Calculated properties

Cr2RhPt (Cmmm) was studied in TM (remark: not the ground state; doubtful), where its atomic volume equals 12.8 Å^3/atom.

monoclinic SrAl2O4 (-0.5% biaxial strain in the (100) plane) was studied in r2SCAN, where its longest center-to-vertex distance in the O coordination polyhedron equals 1.769 Å and its strain perpendicular to the (100) plane equals 0.385 %.

Ta2V3Rh (R-3m) was studied in PBEsol, where its c33 equals 393.3 GPa, its c44 equals 85.71 GPa, its Voigt-Reuss-Hill Poisson ratio ν_VRH equals 0.332, its polycrystalline P-wave velocity equals 5.494 km/s, its speed of sound (shear waves, polycrystal) equals 2.755 km/s and its elastic Debye temperature θD equals 375.6 K.

orthorhombic Ta5VIrSb (No. 25) was studied in HSE06, where its atomic volume equals 17.1 Å^3/atom.

Within PBEsol, cubic K2SiF6 is found to have a wavenumber of the lowest-lying optical phonon at the Brillouin zone centre (negative if imaginary) of 49.85 cm⁻¹, a direction-averaged optical dielectric constant of 1.920, a direction-averaged n(0) of 1.385 and a linear birefringence (e-ray index minus o-ray index) of 0.000. Measurements on K2SiF6 (Fm-3m) find a refractive index of 1.3391 (I1_1 type, at 589 nm).

Within HSE06, LiNCO (Pm) is found to have a computed lowest direct bandgap of 5.724 eV and a median optical transition energy E_med of 8.338 eV.

Sr2ZrSnO6 (C2/m) was studied in SOGGA11, where its average electron effective mass equals 0.53 m0.

Within PBEsol0, trigonal RbCaSbCl6 (No. 149) is found to have a computed energy gap of 5.14 eV.

Within SOGGA, triclinic C8H10N2O6 (No. 1) (-2.4% uniaxial strain along [100]) is found to have an average electron effective mass of 6.16 m0.

trigonal VPt3Se6Te2 (No. 156) (+1% uniaxial strain along [11-20]) was studied in SCAN+rVV10, where its magnetic moment equals 0.14 μB/atom.

Within PET-OMat-S (machine-learned potential), orthorhombic Lu2Co3NiSi4 (No. 21) is found to have a bulk modulus of 146 GPa.

Within HSE06+D3(BJ), monoclinic ScTaS4 (No. 10) is found to have an atomic volume of 19.9 Å^3/atom.